DFT results

Within GW (G₀W₀@PBEsol), CdHgZn2Se4 in P-42m (on the lattice of CdHgZn2S4) is found to have a calculated direct band gap of 1.437 eV.
Within HSE06, HgBe₃S₂Se₂ in Pmm2, orthorhombic is found to have a calculated direct band gap of 2.421 eV.
Within rSCAN, PbSr₃S₄ in P4/mmm, tetragonal (fixed BaSr₃S₄ cell) is found to have a calculated direct band gap of 1.824 eV.
HgAlSBr in P3m1, trigonal (fixed HgAlSCl cell) was studied in r2SCAN+D3(BJ), where its calculated direct band gap equals 2.160 eV.
Within B3LYP, SnZn₄Se₅ in I4̄, tetragonal is found to have a calculated direct band gap of 2.643 eV.
Within LDA, CH2N4 in P1 (at 6 GPa) is found to have a calculated direct band gap of 4.663 eV.
NaAg₃TiS₄ in P4̄3m, cubic was studied in HSE06, where its calculated direct band gap equals 2.898 eV.
Within HSE06, AlVO4 in F-43m (+2% biaxial strain in the (001) plane, other dimensions held) is found to have a calculated direct band gap of 5.134 eV, a total energy per atom referenced to zero strain of 11.17 meV atom⁻¹ and an average in-plane stress (σ_xx + σ_yy)/2 (tensile > 0) of 4.152 GPa.